First-principles data

Calculations on Pb₆PAs₃ in R-3m ((0001)-plane biaxial strain: +1%) with rev-vdW-DF2 yield a volume of 34.7 Å³ per atom.
With DFT (PBEsol), we obtain for Na₂ClBr in R-3m a lowest optical phonon at the zone centre (negative if imaginary) of 92.43 cm⁻¹, a mean electronic relative permittivity of 2.764, a long-wavelength refractive index (mean over directions) of 1.662 and a birefringence (extraordinary less ordinary index) of -0.006.
With LDA (VWN), we obtain for antiperovskite Fe₃RhN in Pm-3m ((001) in-plane biaxial strain of +1%, no out-of-plane cell relaxation) a density of states within about 0.2 eV of the Fermi level of 1.079 states/eV per atom, a spin polarisation near the Fermi level of -25.79 % and a largest spin moment on one atom of 2.448 μB.
With DFT (r2SCAN), we obtain for TaWN₂ in Pmm2 ((100)-plane biaxial strain: +1.5%) a calculated band gap of 0.00 eV.